Calculated properties

Task: estimate the r2SCAN meta-GGA result for InAlSe2 [C2/c].
Answer: enthalpy of formation -0.81 eV atom⁻¹